Computed values

Task: estimate the r²SCAN+rVV10 result for rearranged fluorinated m-HfO2(-111) with surface F, after HF adsorption to a coverage of 4.6 nm⁻² (1.31 nm² cell) (remark: a rebuilt layer, which a real surface needn't reach; from a provisional projection).
Answer: mean ICOHP for F-Hf pairs where the added F binds to 2 Hf -4.30 eV and average F–Hf ICOBI of added F atoms coordinated to 2 Hf 0.43